Computed values

the RPA on the bulk modulus (on r2SCAN's orbitals) predicts that rhombohedral Zr₂Ta₃W (R-3m, #166) has a RPA bulk modulus of 169 GPa.

r²SCAN predicts that triclinic Sr₂Sc₂B₄O₁₁ (P-1, #2) has an average volume per atom of 10.9 Å³ per atom.

r2SCAN+rVV10 predicts that tetragonal RbPbCl₃ (rubidium lead trichloride) (I4mm, #107) has a heat of formation of -1.66 eV/atom.

r²SCAN predicts that orthorhombic HfMoO₅ (Pnma, #62) has a heat of formation of -2.79 eV/atom.

r2SCAN+rVV10 predicts that triclinic SnSiF (P1, #1) (ISPIN = 1) has a mass density of 4.33 g/cm3, an E_coh per atom of 4.38 eV/atom and a DOS at E_F of 0.126 per eV per atom.

r²SCAN predicts that orthorhombic FeNiSi (Pnma, #62) has a bulk modulus K of 173 GPa.

r²SCAN predicts that triclinic ordered Sc₁.₅In₁.₅NO₃F₈ (P-1, #2) has a computed E_gap of 4.13 eV.

r2SCAN+U predicts that KNiAl2(PO4)3·2H2O (C2/c) has an average volume per atom of 10.9 Å³ per atom.

r²SCAN predicts that orthorhombic Rb₅ZnGeBr₃ (Pmma, #51) has a heat of formation of -1.21 eV/atom.

r²SCAN predicts that trigonal Zr₇B₈N₃ (P-3m1, #164) has a bulk modulus K of 249 GPa.

r2SCAN+D4 predicts that rhombohedral S (elemental sulfur) (R-3, #148) has a heat of formation of 0.04 eV/atom. In the lab, S (monoclinic, P21/c) shows a formation enthalpy of 0.3 kJ/mol (relative to orthorhombic S).

r2SCAN+rVV10 gives a (10-12) slab of hexagonal GaSnSb (P6₃/mmc, #194) (remark: perhaps lowered by a distortion) a γ_surf of 0.73 J m-2.

r²SCAN gives trigonal InMo₃N₅ (P3m1, #156) a heat of formation of -0.42 eV/atom.

r2SCAN+U gives hexagonal CoHf₂O₅ (P6₃/mmc, #194) an average volume per atom of 11.3 Å³ per atom.

r²SCAN gives Zr2W3Mn (P63/mmc) a magnetic moment per atom of 0.00 Bohr magnetons per atom.

r²SCAN gives orthorhombic Sr₂InAlO₅ (Ima2, #46) a mass density of 5.17 g/cm3, an E_hull (compound itself excluded from the hull) of 12 meV atom⁻¹ and an E_coh per atom of 5.47 eV/atom.